Computed values

Calculations on acetic acid adsorbed on methylated amorphous SiO$_{2}$ as a model for SiOCH, with 2.8 Si–CH$_{3}$ nm⁻² and 1.4 OH nm⁻² (1.45 nm² cell) with transition-state theory on ωB97M-V//r2SCAN+rVV10 (remark: not checked against measurements; a lower, reacted state exists; one patch of a glass that a learned potential made; the slab may have a lower form) yield an Arrhenius E$_{a}$ for molecular desorption at 250 °C of 0.74 eV, a common logarithm of k$_{des}$ in s⁻¹ for the molecularly adsorbed species leaving intact at 150 °C of 8.2, a common logarithm of k$_{des}$ in s⁻¹ for the molecularly adsorbed species leaving intact at 250 °C of 9.9, a common logarithm of k$_{des}$ in s⁻¹ for the molecularly adsorbed species leaving intact at 350 °C of 11.1 and a common logarithm of k$_{des}$ in s⁻¹ for the molecularly adsorbed species leaving intact at 450 °C of 11.9. Calculations on dicarbonyl(methylcyclopentadienyl)(nitrosyl)molybdenum adsorbed on a full inhibitor layer of acetylacetone (enol) (bound by Hacac + NH2* → C5H7O2* + NH3; 3.4 per nm²), less one molecule per cell, on amorphous Si$_{3}$N$_{4}$, surface groups: 4.3 NH$_{2}$/nm² + 4.3 NH/nm² (1.16 nm² cell) with transition-state theory on rev-vdW-DF2//r2SCAN+rVV10 (remark: not checked against measurements; one patch of a glass that a learned potential made; the slab has a lower form; with estimated vibrations) yield an Arrhenius E$_{a}$ for molecular desorption at 250 °C of 0.61 eV, a common logarithm of k$_{des}$ in s⁻¹ for the molecularly adsorbed species leaving intact at 150 °C of 10.6, a common logarithm of k$_{des}$ in s⁻¹ for the molecularly adsorbed species leaving intact at 250 °C of 12.0 and a common logarithm of k$_{des}$ in s⁻¹ for the molecularly adsorbed species leaving intact at 350 °C of 12.9. Calculations on thiophene adsorbed on bare Ru(0001) (1.01 nm² cell) with transition-state theory on rev-vdW-DF2//r2SCAN+rVV10 (remark: this method missed its lab check on desorption) yield an Arrhenius E$_{a}$ for molecular desorption at 250 °C of 2.57 eV, a common logarithm of k$_{des}$ in s⁻¹ for the molecularly adsorbed species leaving intact at 150 °C of -12.4, a common logarithm of k$_{des}$ in s⁻¹ for the molecularly adsorbed species leaving intact at 250 °C of -6.5, a common logarithm of k$_{des}$ in s⁻¹ for the molecularly adsorbed species leaving intact at 350 °C of -2.5 and a common logarithm of k$_{des}$ in s⁻¹ for the molecularly adsorbed species leaving intact at 450 °C of 0.3. With transition-state theory on ωB97M-V//r2SCAN+rVV10, we obtain for tetrakis(dimethylamido)hafnium adsorbed on a full inhibitor layer of hexamethyldisilazane (bound by SiMe3(NHSiMe3) + H* → SiC3H9* + SiC3H11N; 2.5 per nm²) on a-HfO$_{2}$ with an OH site density of 6.7 sites/nm² (1.19 nm² cell) (remark: not checked against measurements; one patch of a glass that a learned potential made; with estimated vibrations) an Arrhenius E$_{a}$ for molecular desorption at 250 °C of 0.80 eV, a common logarithm of k$_{des}$ in s⁻¹ for the molecularly adsorbed species leaving intact at 150 °C of 9.5, a common logarithm of k$_{des}$ in s⁻¹ for the molecularly adsorbed species leaving intact at 250 °C of 11.3 and a common logarithm of k$_{des}$ in s⁻¹ for the molecularly adsorbed species leaving intact at 350 °C of 12.6.